First-principles data

CrLiRbO4 (P31c), hydrogen incorporated on the oxygen sublattice (H_O) (5-fold site), 1 out of 24 by r²SCAN -> net spin moment of the cell 1 μB, largest spin moment on one atom 0.782 μB